First-principles data

PET-OMat-S (machine-learned potential) run on Ti2NiPd in P4mm finished: V/N = 14.8 A^3/atom
mBEEF run on trigonal In3NAs2 in P3m1 finished: V/N = 24.1 A^3/atom
GGA-PBEsol run on monoclinic ZnSnSe2 in Cm finished: V/N = 27.0 A^3/atom
r²SCAN run on cubic TaAlMg2O6 in Fm-3m finished: V/N = 10.8 A^3/atom
GGA-PBEsol run on tetragonal Ga3YCa2 in P4/mmm finished: V/N = 23.0 A^3/atom
PET-MAD-S 1.6 (machine-learned potential) run on hexagonal Sc5C3N in P63mc finished: V/N = 15.6 A^3/atom
GGA-PBEsol run on AcSCl in F-43m finished: V/N = 28.1 A^3/atom
SG4 run on orthorhombic Al3CuNiPt in Amm2 finished: V/N = 13.3 A^3/atom
PET-OMAD-S (machine-learned potential) run on tetragonal Ga2CuLiSe4 in I-42m, +0.5% uniaxial strain parallel to [100] finished: V/N = 22.0 A^3/atom
HSE run on tetragonal V2HfN in P4/nmm finished: V/N = 12.6 A^3/atom
GGA-PBEsol run on monoclinic Cd2Sn2As2BiSb in C2, at a pressure of 1 GPa finished: V/N = 30.9 A^3/atom
r²SCAN run on monoclinic PdMnSr4O6 in C2/m finished: V/N = 14.9 A^3/atom